Calculations on a neutral selenium monovacancy (4-fold site) in Mg₂Al₂Se₃Te₂ (P3̄m1, no. 164) (36-atom cell) with r2SCAN+D3(BJ) yield a maximum atomic displacement in the host lattice of 0.748 Å.

With r²SCAN, we obtain for a neutral magnesium self-interstitial in Ba₂MgAu₄Ge₃ (P4̄m2, no. 115) (30-atom cell) a maximum atomic displacement in the host lattice of 2.856 Å.

With r²SCAN, we obtain for neutral tin on the lead site (site 1 of 4) in Pb₅Sn₃S₈ (Pmm2, no. 25) (32-atom cell) (remark: doubtful: the cells may differ in a second way, such as a distortion that only some of them made, so their differences needn't come from the stated change) a maximum atomic displacement in the host lattice of 0.252 Å.

With PBEsol, we obtain for a neutral hafnium monovacancy (15-fold site) in Hf₅MnSb₂ (C2/c, no. 15) (32-atom cell) a maximum atomic displacement in the host lattice of 0.155 Å.